DFT (PBEsol) run on Ca2 Co1 Ni1 P4 Pd2 (C222) finished: formation energy = -0.9 eV/atom
PET-OMat-S+D3(BJ) (machine-learned potential) run on Ba1 Bi1 In1 S5 Sr1 (Cmc2_1) finished: shear modulus (Hill average) = 22.69 GPa, Young's modulus (Hill average) = 58.33 GPa, highest zone-centre vibration of the computed cell = 343.8 cm⁻¹, energy of mixing from Ba2BiInS5 and Sr2BiInS5 in the Cmc21 structure = 1.243 meV/atom, Poisson's ratio (Hill average) = 0.285, longitudinal speed of sound in a polycrystal = 3.859 km/s